Computed values

Compound	Space group	Functional	Result
B₄Be₃Li₆O₁₂	P1̄	DFT-r2SCAN	hole effective mass along a direction 29° from [101] 4.7 mₑ; hole effective mass along a direction 17° from [101̄] 5.8 mₑ
Cr4As3P	Pmm2	DFT-r2SCAN	electron occupation of the 3d subshell per chromium atom 4.9; chromium 3d band centre (filled states only, Fermi level at zero) -2.76 eV; electron occupation of the 4s subshell per arsenic atom 1.6; arsenic 4s band centre (filled states only, Fermi level at zero) -11.67 eV; electron occupation of the 4p subshell per arsenic atom 3.8; arsenic 4p band centre (filled states only, Fermi level at zero) -3.74 eV
Ge₂Ni₅Y	Immm	DFT-r2SCAN	ρλ product along the least favorable axis 20.9 ×10⁻¹⁶ Ω m²
Ca2Pt3AgAl4	P-4m2	DFT-r2SCAN	unscreened Drude plasma frequency ħω_p 4.71 eV; minimum Drude plasma frequency over polarization directions 3.72 eV; lowest volume plasmon energy Ep 13.53 eV; plasmonic quality factor −ε1/ε2 at 633 nm 1.3; percentage of solar radiation absorbed by an opaque slab 27 %; T_vis of a 10 nm film 36 %